mono-F-terminated Si(100)-(2×1) (one F bonded to each dimer atom), etch step (*Si)SiF3 + F2(g) → *SiF + SiF4(g) (F2 breaking the last Si-Si back bond; once the site has reacted with 2 F2), 1.18 nm² cell by r²SCAN+rVV10 → length of the Si–F bond formed in the reaction, in the product geometry 1.61 angstrom
amorphous SiO2 with 4.1 OH per nm², etch step (*O)3SiF + HF(g) + HF(g) → (*O)2SiF2 + *OH + HF(g) (HF breaking the Si-O back bond, with a second HF as the proton's relay), at a site where one Si atom starts bonded to F at 1.56, O at 1.61, O at 1.62, O at 1.63 Å, 1.45 nm² cell by r²SCAN+rVV10 (remark: one patch of a glass that a learned potential made; one site of one small amorphous model; the surface is metastable, as it has a lower form) → length of the Si–F bond formed in the reaction, in the product geometry 1.58 angstrom, length of the O–H bond formed in the reaction, in the product geometry 0.97 angstrom